## AuCl [P42/ncm]
DFT-LDA results
V/N: 22.9 Å³ per atom

## Ca₂TiMnO₆ [P4/mmm]
GGA-PBE results
remark: not the ground state
E_form: -2.65 eV atom⁻¹